Computed values

When the reaction Ni(CH2CHCH2)(Cp)* → Ni(CH2CHCH)(Cp)* + H* on Ni/Si-terminated NiSi(111) precovered with 1.9 (Cp) per nm² (A = 1.54 nm²) is calculated with r²SCAN+rVV10//rev-vdW-DF2 (remark: the same calculation in rev-vdW-DF2 missed its lab check on clean surfaces' barriers), the reaction barrier measured from the adsorbed reactant is 0.83 eV and the transition-state energy relative to the gas-phase reactant is -1.35 eV. When a N atom occupying an O lattice site adjacent to a N atom occupying an O lattice site in cubic Y2O3 in Ia-3, no. 206 (charge +1, spin 1/2, about C2 symmetry, nucleus: O with 4 Y at 2.24 to 2.33 Å, 2.97 Å from the atom with the most spin, mean of 2 alike) is calculated with HSE06, the ¹⁷O principal hyperfine coupling constant (smallest in magnitude) is 0.33 MHz, the oxygen-17 hyperfine interaction tensor eigenvalue with the middle absolute value is 0.68 MHz, the principal component of A(¹⁷O) with the largest absolute value is 0.71 MHz and the core correction A1c to the ¹⁷O Fermi-contact hyperfine coupling is -0.13 MHz. When an O atom (of a hydroxyl; neighbours Ga at 1.90 Å (which has 4 O), Zn at 2.19 Å (4 O), Zn at 2.41 Å (4 O); H at 0.991 Å; 0.99 Å from the defect) at interstitial H (charge +1; as a hydroxyl; nearest metals Zn at 2.4 Å, Ga at 2.5 Å, Zn at 2.6 Å, Zn at 2.6 Å and Zn at 2.8 Å) in a-Ga-Zn-O (cation ratio Ga:Zn = 1:5) is calculated with r²SCAN ΔSCF (remark: a learned potential made the glass; includes a lasting rearrangement of the glass; without the cell's charged background, about 0.2 eV higher per unit of positive charge), the EB(O 1s) − ⟨EB(O 1s, defect-free film)⟩ is 1.79 eV. We ran RPBE-D3//r²SCAN+rVV10 on MoO2Cl2 adsorbed on GaAs(110) with one OH on each top Ga and one H on each top As (coverage 0.74 per nm², reacted: split into MoO3Cl (with O from the surface, unbound) and Cl (on Ga), 1 Mo-Cl bond opened) (remark: not checked against measurements; the surface is metastable, as it has a lower form; other products may be lower) and found that its energy of reactive adsorption from the gas phase, negative for exothermic adsorption is -1.70 eV. We ran optB88-vdW//rev-vdW-DF2 on the reaction Ru(Me-amd)2(CO)2* → Ru(Me-amd)2(CO)* + CO* on Ru(0001) precovered with 23.9 B per nm² (1.59 nm² cell, Me-amd: N,N'-dimethylacetamidinate) (remark: the same calculation in rev-vdW-DF2 missed its lab check on clean surfaces' barriers; the barrier may be too high, as the path starts above the reactants' lowest state; the surface itself rearranges; the search may have missed a lower arrangement of the layer) and found that its transition-state energy relative to the gas-phase reactant is -0.09 eV. We ran G0W0@ωB97X-D3(BJ)//ωB97X-D3(BJ) on gaseous HfCl2(NEt2) (name: dichloro(diethylamido)hafnium) (remark: not checked against measurements) and found that its binding energy of occupied level 19, counted from the highest, with levels of like energy grouped is 24.2 eV, its binding energy of occupied level 20, counted from the highest, with levels of like energy grouped is 24.8 eV and its binding energy of occupied level 21, counted from the highest, with levels of like energy grouped is 27.8 eV. When Mg-doped InAlP2 (P-4m2, 6.25% of In sites substituted, 6.8×10²⁰ cm⁻³) (non-SOC calculation, ordered alloy host at its undoped r2SCAN lattice constants, periodic neutral impurity array) is calculated with TASK on r²SCAN geometries (remark: not checked against measurements), the VBM shift upon doping, with host-core alignment is 0.040 eV, the retained spectral weight at the valence band maximum (VBM) is 98 %, the percentage contribution of magnesium to the valence band maximum (VBM) is 0.3 %, the change in CBM energy due to doping, with the host atom cores as reference is 0.060 eV, the remaining spectral weight at the bottom of the conduction band is 99 % and the atom-projected weight of Mg at the conduction band edge EC is 0.3 %. When ZrO2 in P21/c, no. 14 (baddeleyite-type, a < b < c setting, β = 99°, fully relaxed uniaxial tension in the [100] direction) is calculated with r2SCAN, the E (small strain) is 215 GPa. When a Be atom occupying a Ti lattice site in tetragonal BaTiO3 in P4mm, no. 99 is calculated with r2SCAN (remark: the perfect host is probably unstable at 0 K; this charge state isn't settled), the minimum Be–O interatomic distance in charge state +2 is 1.62 Å, the distance of the Be atom from the lattice site, charge +2 is 0.93 Å, the minimum Be–O interatomic distance in charge state +1 is 1.63 Å, the distance of the Be atom from the lattice site, charge +1 is 0.75 Å, the minimum Be–O interatomic distance in charge state -2 is 1.61 Å and the distance of the Be atom from the lattice site, charge -2 is 0.79 Å. When N2H4 on Ir(111) with 7.8 preadsorbed CO per nm² (A = 1.03 nm²) is calculated with rev-vdW-DF2 (remark: the layer rearranges into a higher form than its reference, and a lower one may exist), the net charge of the adsorbed species by Bader analysis is 0.38 e, the work function shift upon adsorption is -0.70 eV and the largest harmonic frequency of the adsorbed species is 3368 cm-1. We ran r²SCAN+rVV10 on the band of the rock of CH3 bonded to O (4 modes per cell) at the reacting site after the step O-Hf(OMe)3* + H2O → O-Hf(OH)(OMe)2* + MeOH (earlier: Hf(OMe)4 monomer binds at O-H and loses OMe as MeOH) on alpha-cristobalite SiO2 (101) surface carrying 4.9 × 10¹⁴ single silanols/cm² (simulation cell of 1.6 nm²) (remark: such values missed their lab check in r2SCAN+rVV10; the product may have lower forms) and found that its intensity-weighted band center in the harmonic approximation is 1181 cm-1 and its ν̃_harm with H replaced by ²H is 914 cm-1. We ran r²SCAN + T-matrix on Sb on Zn's site in wurtzite ZnO in P63mc (charge +3) (remark: not checked against measurements; the defect's scattering is probably a little low; a charged defect's resonance can depend on the cell's size; the change in the bonds probably reaches beyond the atoms calculated) and found that its frequency of the lowest phonon-scattering resonance, sharp or broad, determined from scattering phase shifts is 1.6 THz. We ran r²SCAN-D4/SMD//B3LYP-D4 on the Si-N bond-breaking reaction in wet etching of silicon nitride (modeled as a Si(NH2)2(OH)-NH2 cluster) by aqueous OH⁻ with N(CH3)4⁺ (3 extra explicit H2O, [preassociated etchant] = 1 M, associative mechanism) (remark: this method missed its lab check) and found that its Gibbs free energy of the reactant complex relative to the separated reactants at 25 °C is -4.5 kJ mol⁻¹, its Gibbs free energy of the first transition state (Si-O bond formation and H transfer) relative to the separated reactants at 25 °C is 59.1 kJ mol⁻¹, its free energy of intermediate 1 (adduct) at 25 °C with respect to the separated reactants is 24.1 kJ mol⁻¹, its relative free energy of the second transition structure (H transfer) at 25 °C, with the sum of the isolated reactants set to zero is 26.0 kJ mol⁻¹, its Gibbs free energy of the second intermediate (adduct) relative to the separated reactants at 25 °C is -0.9 kJ mol⁻¹ and its relative Gibbs energy of TS3 (Si-N scission and H transfer, 25 °C, separated reactants = 0) is -3.5 kJ mol⁻¹. When one impact of a neutral 25 eV Ar atom on bare Cu(110) slab (incidence along the surface normal, impact parameter 1.25 Å with respect to first-layer Cu and 1.01 Å with respect to Cu at 1.1 Å depth, surface temperature 0 K, depth counted downward from the top host atom) is calculated with r²SCAN molecular dynamics (remark: one trajectory, not a mean), the kinetic energy of the projectile at t = 41.4 fs is 4.53 eV, the kinetic energy of the projectile at t = 43.4 fs is 3.22 eV, the kinetic energy of the projectile at t = 65 fs is 1.90 eV, the kinetic energy of the projectile at t = 83.8 fs is 2.90 eV, the kinetic energy of the projectile at t = 117.3 fs is 3.23 eV and the kinetic energy of the projectile at t = 133.7 fs is 3.23 eV. When La3Cd2As6 in C2/m (r2SCAN structure, axes b < c < a) is calculated with LAK + Boltzmann transport with a constant mean free path (remark: the same calculation in r2SCAN missed its lab check; the mean Hall coefficient's sign depends on the scattering that is assumed; so anisotropic that a polycrystal's value can lie far from the mean; numerically unsure, as it hardly conducts in one direction), the ordinary RH at 295 K (low-field limit, directional average, negative if electron-like) is -17.9 ×10⁻¹⁰ m³/C. When HfH(NH2)/HfN(100) with mixed Hf/N termination is calculated with RPBE//rev-vdW-DF2 (remark: the same calculation in rev-vdW-DF2 missed its lab check), the formation energy referenced to solid hafnium and NH3 gas is -0.52 eV. When an In atom (bonded to 6 O at 2.07 to 2.38 Å) in amorphous In-Zn oxide (In:Zn = 5:1) (defect-free, quenched sample 4) is calculated with r2SCAN (remark: such values missed their lab check, which had only other elements; a learned potential made the glass), the ¹¹⁵In quadrupolar coupling constant C_Q is 190 MHz and the asymmetry ηQ of the quadrupole coupling tensor is 0.57. When the aqueous cleavage of the Ta-N bond of TaO(OH)2-NHTaO(OH)2 (a cluster model of the oxidised surface of a nitride of Ta) by HCl (3 further explicit waters, etchant at 1 mol/L, its parts already together, a path on which the metal first binds the new group) is calculated with ωB97M-V/C-PCM//B3LYP-D4 (remark: this method missed its lab check; the metal has fewer neighbors than in many solids, so may react far more easily than its film; the metal may hold too few waters; ωB97M-V's barriers on metals are below measured ones; forms with a further bridge, which can be much lower, were left out), the ΔG‡ at 25 °C (maximum rise in G from the reactants or any prior minimum) is 57.2 kJ mol⁻¹ and the log10 of the per-bond transition state theory rate in s⁻¹ at 25 °C with 1 M preformed etchant complex is 2.8. We ran HSE06 on interstitial oxygen close to the interface of o-Hf0.5Zr0.5O2(100) with amorphous SiO2 (on the a-SiO2 side, 4.8 Å from interface 1, bonds to Si: 2 at charge 0, 2 at charge -2) (remark: one site in one model; the defect moves or rebonds away from this site; its depth differs with its charge; this method missed its lab check) and found that its trap energy above the o-Hf0.5Zr0.5O2 valence band maximum, 0/-2 transition is 3.21 eV, its EC − ε(0/-2) for orthorhombic Hf0.5Zr0.5O2 is 2.35 eV, its thermodynamic transition level ε(0/-2) relative to the valence band maximum of amorphous SiO2 is 3.81 eV and its EC − Et (0/-2, a-SiO2) is 3.66 eV. When the reaction Ni(iPr-amd)2* → Ni(iPr-amd)* + iPr-amd* on Al/Ni-terminated NiAl(110) precovered with 8.5 H per nm² (1.64 nm² cell, iPr-amd: N,N'-diisopropylacetamidinate) is calculated with rev-vdW-DF2 (remark: this method missed its lab check on clean surfaces' barriers; the barrier may be far too high, as the path may not begin at the reactant's lowest pose; the surface itself rearranges; DFT didn't follow the whole path), the reaction barrier measured from the adsorbed reactant is 0.52 eV. We ran transition-state theory on rev-vdW-DF2//r²SCAN+rVV10 on the ligand transfer F* + CCl4 → Cl* + CFCl3, which hands Cl to a top Hf atom (originally bonded to 6 F) on HfF4 surface with (100) orientation (cell area 1.52 nm²) (remark: r2SCAN+rVV10 missed its lab check on barriers) and found that its log10 of the pseudo-first-order rate constant in s⁻¹ per free site, from the gas at 1 Torr and 150 °C is -1.2, its log10 of the pseudo-first-order rate constant in s⁻¹ per free site, from the gas at 1 Torr and 250 °C is -0.7, its log10 of the pseudo-first-order rate constant in s⁻¹ per free site, from the gas at 1 Torr and 350 °C is -0.3, its log10 k (k in s⁻¹) at 150 °C, starting from the adsorbed state is 7.3, its log10 k (k in s⁻¹) at 250 °C, starting from the adsorbed state is 8.3 and its log10 k (k in s⁻¹) at 350 °C, starting from the adsorbed state is 9.0. When perovskite SrHfO3 with 1 Bi for Sr and 1 Li for Sr in 8 formula units (lowest arrangement found, stress-free, space group Pm, pseudocubic axes a ≤ b ≤ c) is calculated with r²SCAN+rVV10 (remark: not checked against measurements; the cell is polar, so this may be a frozen ferroelectric's response; includes local shifts around the defects), the polarization estimated from nominal ionic charges is 15.0 μC cm⁻². When zinc blende GaN co-doped with 12.5% Be and 12.5% Ti on the cation sites (cell and ions relaxed to zero stress, single Ga36Be6Ti6N48 SQS cell) is calculated with LDA (remark: not checked against measurements), the lattice constant a is 4.406 Å. When the gas-phase protolysis HfI4 + CH3SH → Hf(CH3S)I3 + HI is calculated with CCSD(T)//ωB97X-D3(BJ) (remark: the same calculation in ωB97M-V missed its lab check on transition metals' reaction enthalpies), the molar reaction enthalpy ΔrH at T = 298 K is 46.4 kJ mol⁻¹.